| crystal | space group | method | result |
|---|---|---|---|
| W2B3 | Imm2 | DFT (r2SCAN) | R(450 nm) 42 %; R(550 nm) 53 %; R(633 nm) 56 %; R(650 nm) 56 % |
| CaLa2Rh | P63/mmc | DFT (r2SCAN) | formation enthalpy -0.42 eV atom⁻¹ |
| platinum indium antimonide PtInSb | F-43m | DFT (r2SCAN) | 5d-projected local density of states at the Fermi level per eV per platinum atom 0.22; 5s-projected local density of states at the Fermi level per eV per indium atom 0.17; 5p-projected local density of states at the Fermi level per eV per indium atom 0.13; 5s-projected local density of states at the Fermi level per eV per antimony atom 0.067; 5p-projected local density of states at the Fermi level per eV per antimony atom 0.26 |
| hafnium vanadium silicide HfVSi | I4/mmm | DFT (r2SCAN) | mean atomic volume 15.9 Å3/atom |